Computed values

reaction H2* → 2 H* on Ru(0001) precovered with 1.9 PhEt per nm², 1.59 nm² cell, PhEt: ethylbenzene / harmonic transition-state theory on rev-vdW-DF2 (remark: this method missed its lab check on clean surfaces' barriers; an adsorbed state may be short-lived) / log10(kf/s⁻¹) at 200 °C: 12.4 / log10(kf/s⁻¹) at 300 °C: 12.5 / log10(kf/s⁻¹) at 400 °C: 12.5
CHCHCC(ads) → C2H2(ads) + C2(ads) on Mo(321) / harmonic transition-state theory on rev-vdW-DF2 (remark: this method missed its lab check on barriers) / log10(kf/s⁻¹) at 200 °C: 5.6 / log10(kf/s⁻¹) at 300 °C: 6.9 / log10(kf/s⁻¹) at 400 °C: 7.8 / log10(k_rev/s⁻¹) at 300 °C, per site at unit coverages: 1.2